Computed values

MoNi2Al (space group P4/mmm) | HSE06 | lowest zone-centre optic mode frequency (negative when imaginary) 156.5 cm⁻¹